Calculated properties

PBEsol on HSE06 geometries gives the Sn–vacancy pair (Sn_C–V_C) in cubic diamond (carbon) (charge +1, spin 1/2, about C2h symmetry, nucleus: C with 4 C at 1.51 to 1.55 Å, 1.51 Å from the atom with the most spin, mean of 2 alike) (remark: not a gapped ground state in this method) an isotropic HFCC for ¹³C of -5.22 MHz, an anisotropic ¹³C HFC A_aniso (A∥ = A_iso + 2A_aniso) of 0.72 MHz and a Voronoi atomic spin population ρ of 0.003 electrons.

DD-PBE0 on HSE06 geometries predicts that the P–Sc complex (P_Si–Sc_Si) in 4H-silicon carbide (4H polytype, charge +1, spin 1/2, on the quasi-cubic site of Si and the quasi-cubic site of Si, about C1 symmetry, nucleus: C with 4 Si at 1.88 to 1.90 Å, 2.8 Å from the atom with the most spin) has an isotropic HFCC for ¹³C of 8.50 MHz, an anisotropic ¹³C HFC A_aniso (A∥ = A_iso + 2A_aniso) of 8.66 MHz and a Voronoi atomic spin population ρ of 0.075 electrons.